Computed values

Crystal; Symmetry; System; Method; Remark; Result
PbCd2Se2Te; P3m1, No. 156; -; DFT (r2SCAN); -; "density ρ 7.443 g/cm³; a-axis length 4.219 Å; Cd-site bond length averaged over the 6 nearest neighbours 2.921 Å"
C6H12N2O4Sn; C2/c, No. 15; -; r2SCAN+rVV10; without LO-TO splitting; highest phonon wavenumber at q = 0 (without LO–TO splitting) 3162 cm⁻¹
Mn3Fe2Ni2; R3m, No. 160; -; DFT-PBEsol; -; average volume per atom 10 Å³/atom
tetragonal strontium tungsten oxide; -; applied [001]–[100] shear of +1.5%; GW (G0W0@HSE06); -; calculated energy band gap 7.1 eV